Computed values

Task: estimate the DFT-LDA result for the (1 1 0) surface plane of cubic CdTe (F$\bar{4}$3m) (film thickness 6.8 Å).
Answer: conduction band minimum below the vacuum level 4.0 eV
In the lab, CdTe (cubic, F-43m) shows an electron affinity of 4.4 eV.

Task: estimate the HSE06 hybrid DFT result for the (11$\bar{2}$0) surface plane of GaAlAsSb (P3m1) (film thickness 6.3 Å).
Answer: conduction band minimum below the vacuum level 4.4 eV

Q: What does DFT (PBE) give for the (0 1 0) surface plane of monoclinic ZrO$_{2}$ (P2$_{1}$/c) (film thickness 7.8 Å)?
A: The conduction band minimum below the vacuum level is 1.6 eV.
As measured, ZrO2 (phase not stated) has an electron affinity of 2.5 eV.

Q: What does DFT (PBEsol) give for the (0 0 1) surface plane of rock-salt CsBr (film thickness 10.8 Å)?
A: The conduction band minimum below the vacuum level is 1.4 eV.

Task: estimate the DFT-LDA result for a sheet of ZrSSe (P3m1) (2 layers) (remark: doubtful).
Answer: conduction band minimum below the vacuum level 5.4 eV

Q: What does DFT (PBE) give for a neutral S vacancy (next to 2 Mo and 1 W) in a sheet of WMoS4 (36-atom cell)?
A: The conduction band minimum below the vacuum level is 4.7 eV.

Q: What does PBE0 give for the (0 0 1) surface plane of rock-salt ScN (Fm$\bar{3}$m) (film thickness 15.8 Å)?
A: The conduction band minimum below the vacuum level is 2.8 eV.

Q: What does DFT-LDA give for a 2D sheet of Sn$_{2}$GeSSe$_{5}$ (Cm) (3-layer-thick film) (remark: doubtful)?
A: The conduction band minimum below the vacuum level is 5.8 eV.

Task: estimate the SCAN result for the (11-20) surface of C2Si (P3m1) (8.8 Å film).
Answer: conduction band minimum below the vacuum level 4.9 eV

Task: estimate the DFT (PBEsol) result for the (100) surface of AlPS4 (I-4) (5.5 Å film).
Answer: conduction band minimum below the vacuum level 3.4 eV

Task: estimate the DFT (PBEsol) result for the (11$\bar{2}$0) surface plane of PbSnSSe (R3m) (film thickness 8.4 Å).
Answer: conduction band minimum below the vacuum level 3.6 eV

Task: estimate the HSE06 hybrid DFT result for the (1 0 0) surface plane of InAl$_{2}$Sb$_{3}$ (I$\bar{4}$m2) (film thickness 6.7 Å).
Answer: conduction band minimum below the vacuum level 4.5 eV

Q: What does r2SCAN meta-GGA give for the (001) surface of stishovite (SiO2) (P42/mnm) (4.0 Å film)?
A: The conduction band minimum below the vacuum level is 4.5 eV.
In experiments on SiO2 (phase not stated), the electron affinity is 0.9 eV.

Task: estimate the DFT (PBEsol) result for the (10$\bar{1}$0) surface plane of hexagonal ZnSe (film thickness 7.0 Å).
Answer: conduction band minimum below the vacuum level 4.0 eV
Experimentally, ZnSe (cubic, F-43m) has an electron affinity of 4.09 eV.

Task: estimate the DFT (PBE) result for the (11-20) surface of Zn2PI (R3m) (4.0 Å film).
Answer: conduction band minimum below the vacuum level 3.2 eV

Task: estimate the PBE+D3(BJ) result for a 2D sheet of Hf$_{3}$ZrSSe$_{7}$ (Cm) (1L).
Answer: conduction band minimum below the vacuum level 5.1 eV

Task: estimate the DFT (PBEsol) result for the (1 0 0) surface plane of Sc$_{2}$Se$_{2}$Te (I$\bar{4}$m2) (film thickness 8.2 Å).
Answer: conduction band minimum below the vacuum level 5.2 eV

Task: estimate the revPBE result for the (001) surface of CdSb (Pbca) (8.5 Å film).
Answer: conduction band minimum below the vacuum level 3.6 eV

Task: estimate the PBE+D3(BJ) result for the (1 1 0) surface plane of LiGaO$_{2}$ (P4/mmm) (film thickness 6.4 Å).
Answer: conduction band minimum below the vacuum level 5.2 eV

Q: What does PBE+D3(BJ) give for a 2D sheet of CrSiTe$_{3}$ (R$\bar{3}$) (1L)?
A: The conduction band minimum below the vacuum level is 4.5 eV.

Task: estimate the HSE06 hybrid DFT result for the (11-20) surface of MgZrN2 (R-3m) (8.0 Å film).
Answer: conduction band minimum below the vacuum level 2.6 eV

Task: estimate the DFT (PBEsol) result for the (10$\bar{1}$1) surface plane of Ta$_{2}$VN$_{3}$ (P$\bar{6}$2m) (film thickness 4.8 Å).
Answer: conduction band minimum below the vacuum level 4.0 eV

Q: What does PBEsol+D3(BJ) give for the (0 0 1) surface plane of BaAg$_{2}$SnS$_{4}$ (I222) (film thickness 12.5 Å)?
A: The conduction band minimum below the vacuum level is 4.0 eV.

Task: estimate the DFT (PBE) result for the (11$\bar{2}$0) surface plane of LaYO$_{3}$ (P$\bar{3}$m1) (film thickness 5.6 Å).
Answer: conduction band minimum below the vacuum level 0.8 eV

Task: estimate the DFT (PBEsol) result for the (1 0 0) surface plane of HfPtGe$_{2}$ (Pmn2$_{1}$) (film thickness 3.8 Å).
Answer: conduction band minimum below the vacuum level 4.1 eV

Task: estimate the HSE06@PBE result for the (11-20) surface of PbCdSeTe (R3m) (6.5 Å film).
Answer: conduction band minimum below the vacuum level 3.2 eV

Task: estimate the optB86b-vdW result for the (1 0 0) surface plane of wakefieldite (YVO$_{4}$) (film thickness 7.1 Å).
Answer: conduction band minimum below the vacuum level 4.4 eV

Task: estimate the PBE0@PBE result for a sheet of 2H-WTe2 (P63/mmc) (2 layers).
Answer: conduction band minimum below the vacuum level 3.1 eV

Q: What does DFT-LDA give for a 2D sheet of LiOH (P4/nmm) (3-layer-thick film)?
A: The conduction band minimum below the vacuum level is 1.2 eV.

Q: What does r2SCAN+D4 give for a sheet of AlSe (C2/m) (2 layers)?
A: The conduction band minimum below the vacuum level is 3.4 eV.

Q: What does DFT (PBE) give for a sheet of CrCl3?
A: The conduction band minimum below the vacuum level is 4.5 eV.

Q: What does RPBE give for the (11$\bar{2}$0) surface plane of In$_{3}$AlP$_{4}$ (P3m1) (film thickness 8.1 Å)?
A: The conduction band minimum below the vacuum level is 3.4 eV.